fluorinated m-ZrO2(-111), F areal density 18.0 × 10¹⁴ cm⁻², reaction Zr(SCH3)4* → Zr vacancy + Zr(SCH3)4(g) at a top Zr atom (originally bonded to 6 F; already out on the surface, 6.4 Å from its lattice site), for a reconstructed variant of the surface, lateral cell area 1.33 nm²
functional: HSE06-D3(BJ)//r2SCAN+rVV10
remark: not checked against measurements; a state may be metastable; includes a rearrangement of the surface; the surface has many rebuilt forms, and lower ones may exist; the surface is metastable, as it has a lower form
desorption energy of the etch product: 4.04 eV